First-principles data

SrCaS$_2$O$_8$ (P-3m1, No. 164), N substituting for O (NO) (1-fold site), 1 out of 24 / SevenNet-0 (machine-learned potential) / ΔE$_{sub}$: 4.61 eV
TiNb5Ge3 (R3) / optB88-vdW / near-Fermi-level density of states (DOS, window half-width ≈ 0.4 eV): 0.599 states/eV per atom
V$_2$W$_5$, (001) film, approximately 14 Å thick, {310} in cubic notation, with molybdenum replacing the outermost tungsten / HSE / near-Fermi-level density of states (DOS, window half-width ≈ 0.2 eV): 0.445 states/eV per atom
NbIrCo (P6$_3$/mmc, No. 194), (10-10) face, 10.9 Å thick film / MS-PBEl / WF: 3.54 eV
TiTaO$_4$ (P2$_1$/c, No. 14), (010) face, 9.4 Å thick film / HSE12s / net spin moment: 0.17 μB/atom
La$_2$ZnVO$_6$ (R-3, No. 148), (11-20) face, 5.6 Å thick film / r²SCAN / calculated E$_g$: 1.08 eV
Mg$_3$La$_2$Zn$_3$ (R3m, No. 160), (11-20) face, 10.0 Å thick film / GGA-PBEsol / surface energy per unit area: 0.98 J m-2
Pd$_2$Ni$_5$ (R-3m, No. 166), Co substituting for Ni (CoNi) (site 1 of 3), 20% Co doping / GGA-PBEsol / lattice parameter along the a axis: 2.576 Å / lattice parameter c: 43.11 Å / mean dopant–neighbour distance over the 12 closest atoms: 2.545 Å / per-atom volume change ΔV/V$_0$: 0.067 %